beta-B2O3 (Cmc21), Be on B's site by r2SCAN with HSE06 band edges → full width at half maximum of the emission band at 300 K for electron capture at charge 0 0.95 eV
Cd$_2$(SO$_4$)(OH)$_2$ (C2/c), O self-interstitial by r2SCAN with HSE06 band edges → full width at half maximum of the emission band at 300 K for hole capture at charge -2 0.61 eV
CuPt-ordered Ga$_{0.5}$Al$_{0.5}$As, As-on-Ga antisite defect by r2SCAN with HSE06 band edges → full width at half maximum of the emission band at 300 K for hole capture at charge 0 0.21 eV
KInBr$_4$ (potassium indium bromide) (Pnna), Ni dopant on an In site by r2SCAN+rVV10 with HSE06 band edges (remark: further charges may be stable) → full width at half maximum of the emission band at 300 K for hole capture at charge -1 0.49 eV
La$_3$AgSiS$_7$ (P6$_3$), Si-on-S antisite defect, 6c (0.09, 0.26, 0.52) by r2SCAN with HSE06 band edges (remark: further charges may be stable) → full width at half maximum of the emission band at 300 K for hole capture at charge 0 0.36 eV
Al4TiO8 (C2/m), interstitial Al by r2SCAN with HSE06 band edges (remark: further charges may be stable) → full width at half maximum of the emission band at 300 K for hole capture at charge +2 0.66 eV
RbSmO$_2$ (rubidium samarium oxide) (R$\bar{3}$m), Sm monovacancy by r2SCAN with HSE06 band edges → full width at half maximum of the emission band at 300 K for electron capture at charge -2 0.58 eV
AgAlSiSe$_4$ (I$\bar{4}$), Ti dopant on an Al site by r2SCAN+rVV10 with HSE06 band edges → full width at half maximum of the emission band at 300 K for electron capture at charge +1 0.23 eV
orthorhombic Ba$_2$SiO$_4$ (Pnma), O monovacancy, 4c (0.49, 0.25, 0.58) by r2SCAN with HSE06 band edges (remark: further charges may be stable; From another starting structure this defect rearranged the whole cell, so a lower form exists, its energies are upper limits, and its levels may be wrong) → full width at half maximum of the emission band at 300 K for hole capture at charge 0 0.72 eV
YCuS2 (Pnma), Cr on Cu's site by r2SCAN with HSE06 band edges → full width at half maximum of the emission band at 300 K for electron capture at charge +1 0.32 eV
rutile SnO2 (P42/mnm), Ga on Sn's site by HSE06 (remark: further charges may be stable) → full width at half maximum of the emission band at 300 K for electron capture at charge 0 0.69 eV
AgMg2InSe4 (I-42m), interstitial H by r2SCAN+rVV10 with HSE06 band edges → full width at half maximum of the emission band at 300 K for hole capture at charge -1 0.46 eV
ZnGa$_2$SiAs$_4$ (I$\bar{4}$2m), Cr dopant on a Zn site by r2SCAN with HSE06 band edges → full width at half maximum of the emission band at 300 K for hole capture at charge -1 0.19 eV
T-YNbO$_4$, Y-on-Nb antisite defect by r2SCAN with HSE06 band edges (remark: further charges may be stable) → full width at half maximum of the emission band at 300 K for electron capture at charge -1 0.76 eV
RbYS$_2$ (rubidium yttrium sulfide) (R$\bar{3}$m), N dopant on a S site by r2SCAN+rVV10 with HSE06 band edges → full width at half maximum of the emission band at 300 K for electron capture at charge 0 0.51 eV
BaHfSi3O9 (P-6c2), Nb on Hf's site by r2SCAN with HSE06 band edges → full width at half maximum of the emission band at 300 K for hole capture at charge 0 0.80 eV
Sr$_3$WN$_4$ (strontium tungsten nitride) (Pmn2$_1$), W-on-N antisite defect, 4b position, fractional coordinates 0.2, 0.69, 0.55 by r2SCAN with HSE06 band edges (remark: further charges may be stable) → full width at half maximum of the emission band at 300 K for electron capture at charge +2 0.49 eV
ferroelectric LiTaO$_3$ (R3c), Mo dopant on a Li site by r2SCAN with HSE06 band edges (remark: further charges may be stable) → full width at half maximum of the emission band at 300 K for hole capture at charge +3 0.70 eV
Au$_2$O$_3$ (gold oxide) (Fdd2), Nd dopant on an Au site by r2SCAN with HSE06 band edges → full width at half maximum of the emission band at 300 K for electron capture at charge +1 0.27 eV
SiSe$_2$ (P2$_1$/c), Si monovacancy, reduced coordinates (0.16, 0.15, 0.28), position 4e by r2SCAN+rVV10 with HSE06 band edges (remark: further charges may be stable) → full width at half maximum of the emission band at 300 K for hole capture at charge -1 0.58 eV
SrSnTeO6 (P312), O vacancy by r2SCAN with HSE06 band edges (remark: further charges may be stable) → full width at half maximum of the emission band at 300 K for hole capture at charge 0 0.67 eV
In$_2$AlN$_3$ (indium aluminum nitride) (Cmc2$_1$), N monovacancy, 8b position, fractional coordinates 0.15, 0.18, 0.6 by r2SCAN with HSE06 band edges → full width at half maximum of the emission band at 300 K for electron capture at charge +2 0.46 eV
Tm$_6$UO$_{12}$ (thulium uranium oxide) (R$\bar{3}$), Tm monovacancy by r2SCAN with HSE06 band edges → full width at half maximum of the emission band at 300 K for electron capture at charge -2 0.60 eV
Al$_5$As$_3$S$_3$ (Pmm2), S-on-Al antisite defect, Wyckoff position 1a (0, 0, 0) by r2SCAN with HSE06 band edges → full width at half maximum of the emission band at 300 K for hole capture at charge -1 0.28 eV